PBEsol ΔSCF on r2SCAN+rVV10 geometries predicts that a C atom (bonded to 3 H and N; one of 8 alike) of intact adsorbed Zr(NMe2)4 on α-cristobalite SiO2(101) surface with 4.9 F atoms per nm² (coverage 0.61 per nm²) (remark: not checked against measurements; at best metastable, as a reacted form is lower) has a C 1s core-level shift (CLS) vs. gas-phase Zr(NMe2)4 C bonded to 3 H and N, mean of 8 alike atoms of 0.49 eV.